{"compound": "LiAgIn2Te4", "space_group": "I-42m", "method": "r²SCAN+rVV10", "formation energy [eV/atom]": -0.53}
{"compound": "C10H12MnO4P", "space_group": "P-1", "method": "r²SCAN+rVV10", "formation energy [eV/atom]": -0.37}
{"compound": "ZrTaIr6", "space_group": "P4/mmm, no. 123", "method": "DFT (r2SCAN)", "formation energy [eV/atom]": -0.79}
{"compound": "ZrW2Fe9", "space_group": "R-3m, no. 166", "method": "DFT (r2SCAN)", "formation energy [eV/atom]": 0.07}
{"compound": "Pd5Au7", "space_group": "C2/m, no. 12", "method": "DFT (r2SCAN)", "formation energy [eV/atom]": -0.06}
{"compound": "BaSrMg2", "space_group": "Fm-3m, no. 225", "method": "DFT (r2SCAN)", "formation energy [eV/atom]": -0.05}
{"compound": "AgCuScSe3", "space_group": "Cmcm", "method": "r²SCAN+rVV10", "formation energy [eV/atom]": -0.82}
{"compound": "CaCu7O12", "space_group": "Im-3, no. 204", "method": "DFT (r2SCAN)", "formation energy [eV/atom]": -0.86}
{"compound": "VNiRu2", "space_group": "P4/mmm, no. 123", "method": "DFT (r2SCAN)", "formation energy [eV/atom]": -0.18}
{"compound": "Sc2TaRu5Si2", "space_group": "P4/mbm", "method": "DFT (r2SCAN)", "formation energy [eV/atom]": -0.76}
{"compound": "RbMgAlCl6", "space_group": "P-31c, no. 163", "method": "r²SCAN+rVV10", "formation energy [eV/atom]": -2.09}
{"compound": "Ca3CuSn3", "space_group": "C2/m, no. 12", "method": "DFT (r2SCAN)", "formation energy [eV/atom]": -0.64}
{"compound": "Ba2MgIn2P4", "space_group": "C2/m", "method": "r²SCAN+rVV10", "formation energy [eV/atom]": -0.84}
{"compound": "HoPaSe4", "space_group": "C2/m", "method": "r²SCAN+rVV10", "formation energy [eV/atom]": -1.76}
{"compound": "Mg3Ag4In2Ga2", "space_group": "P-3m1, no. 164", "method": "DFT (r2SCAN)", "formation energy [eV/atom]": -0.09}
{"compound": "MgFeTi(PO4)3", "space_group": "R3c, no. 161", "method": "r²SCAN+U", "formation energy [eV/atom]": -2.65}
{"compound": "Ni6SbSe2", "space_group": "I4mm, no. 107", "method": "DFT (r2SCAN)", "formation energy [eV/atom]": -0.18}
{"compound": "La2Ru2CP2", "space_group": "C2/m, no. 12", "method": "DFT (r2SCAN)", "formation energy [eV/atom]": -1.02}
{"compound": "Sc2Rh3Al9", "space_group": "C2/c", "method": "DFT (r2SCAN)", "formation energy [eV/atom]": -0.86}
{"compound": "Ba5Ga2Si2", "space_group": "Ima2", "method": "DFT (r2SCAN)", "formation energy [eV/atom]": -0.38}
{"compound": "beta-Cu3Fe4V6O24", "method": "r²SCAN+U", "formation energy [eV/atom]": -1.92}
{"compound": "Na2BeO2 (sodium beryllate)", "space_group": "P21/c, no. 14", "method": "DFT (r2SCAN)", "formation energy [eV/atom]": -2.08}
{"compound": "BaCa2Zn", "space_group": "I4/mmm, no. 139", "method": "DFT (r2SCAN)", "formation energy [eV/atom]": -0.09}
{"compound": "Hf6PtTe2", "space_group": "P-62m, no. 189", "method": "DFT (r2SCAN)", "formation energy [eV/atom]": -0.62}